Simulation summary

Within HISS, a pair made of Ge replacing Si and P replacing Si (Ge_{Si}–P_{Si}) in β-silicon nitride (μ_tot(q = +1) = 0 μB, μ_tot(q = 0) = 1 μB) (remark: one charge is never the lowest (negative U); the carrier changes its orbital on the way; such barriers missed their lab check, and real ones can be far lower) is found to have a Marcus activation energy for electron capture by the defect in charge state +1 of 0.00 eV.
C on La's site in hexagonal La2O3 [P-3m1] (net spin 1 μB at charge 0 and 0 μB at charge -1, in a metastable form at charge 0) was studied in DD-r²SCAN (remark: it has rearranged away from the named sites; one charge is never the lowest (negative U); other motions may carry the capture; one vibration describes it poorly; such barriers missed their lab check, and real ones can be far lower), where its Marcus activation energy for electron capture by the defect in charge state 0 equals 0.10 eV.
Within DD-r²SCAN, As replacing O (As_{O}) in baddeleyite (zirconium dioxide) (3-fold Zr-coordinated O site, mean distance 2.09 Å, total magnetic moment 0 μB for q = +1 and 1 μB for q = 0, metastable configuration for q = +1) (remark: it has rearranged away from the named sites; a lower electronic state was found; one charge is never the lowest (negative U); the carrier changes its orbital on the way; such barriers missed their lab check, and real ones can be far lower) is found to have a Marcus activation energy for electron capture by the defect in charge state +1 of 0.01 eV.
A pair made of C replacing O and a Cu interstitial defect (C_{O}–Cuᵢ) in low quartz (silica) (μ_tot(q = +1) = 2 μB, μ_tot(q = 0) = 1 μB) was studied in hybrid DFT (HSE06) (remark: the spin is unsure; one vibration describes it poorly; such barriers missed their lab check, and real ones can be far lower), where its Marcus activation energy for electron capture by the defect in charge state +1 equals 2.43 eV and its Marcus barrier for valence-band hole capture by the 0 charge state equals 0.75 eV.
Within DFT (r2SCAN), a pair made of S replacing C and a C interstitial (S_{C}–Cᵢ) in 4H-silicon carbide [P6₃mc] (C(h) site, total magnetization 0 μ_B (q = 0) and 1 μ_B (q = -1)) (remark: it has rearranged away from the named sites; from an extrapolated curve; such barriers missed their lab check, and real ones can be far lower) is found to have a Marcus activation energy for electron capture by the defect in charge state 0 of 0.07 eV and a Marcus barrier for valence-band hole capture by the -1 charge state of 2.40 eV.
Interstitial N in HfZrO4 [Pc] (net spin 0 μB at charge +5 and 1 μB at charge +4, in a metastable form at charge +5) was studied in hybrid DFT (HSE06) (remark: a lower electronic state was found; one charge is never the lowest (negative U); an unsure charge correction; other motions may carry the capture; the carrier changes its orbital on the way; a lower structure may be missing; such barriers missed their lab check, and real ones can be far lower), where its Marcus activation energy for electron capture by the defect in charge state +5 equals 2.25 eV.
Bi on Si's site next to interstitial Si in diamond cubic Si [Fd-3m] (net spin 1 μB at charge +2 and 0 μB at charge +1, in a metastable form at charge +1) was studied in hybrid DFT (HSE06) (remark: one charge is never the lowest (negative U); it has rearranged away from the named sites; the pair isn't bound at some charges; such barriers missed their lab check, and real ones can be far lower), where its Marcus barrier for valence-band hole capture by the +1 charge state equals 0.05 eV.
Within HISS, a pair made of S replacing N and a Ga vacancy (S_{N}–V_{Ga}) in wurtzite gallium nitride (μ_tot(q = 0) = 2 μB, μ_tot(q = -1) = 1 μB) (remark: such barriers missed their lab check, and real ones can be far lower) is found to have a Marcus activation energy for electron capture by the defect in charge state 0 of 0.70 eV and a Marcus barrier for valence-band hole capture by the -1 charge state of 0.56 eV.